gas-phase reaction Hf(CH3O)(MeCp)2(CH3) + cyclo[OSiH2OSiH2] → Hf(OSiH2OSiH2(cyclo[C(CH3)CHCHCHCH]))(CH3O)(MeCp)(CH3), second reactant: a molecular model of a siloxane ring of two Si; surface modeled: silica / ωB97X-D3(BJ) / r(Hf···C) in the product (cleaved bond) 3.84 Å / Hf–C Mayer bond order in the product (broken bond) 0.06 / Hf–O internuclear separation for the product's new bond 1.97 Å / Mayer bond order of the new Hf-O bond in the product 0.90 / Si–C internuclear separation for the product's new bond 1.91 Å / Mayer bond order of the new Si-C bond in the product 0.86